DFT results

| Formula | Case | Method | Remark | Net spin on the atom (in its Voronoi cell) [electrons] |
|---|---|---|---|---|
| m-HfO₂ | Se-on-O substitution (Se_O), charge +1, spin 1/2, on the O site with 3 Hf at a mean 2.08 Å, about C1 symmetry, nucleus: Hf with 6 O at 2.04 to 2.19 Å and 1 Se at 2.49 Å, 2.49 Å from the atom with the most spin | DD-PBE0 on HSE06 geometries | this charge is never the stable one | -0.004 |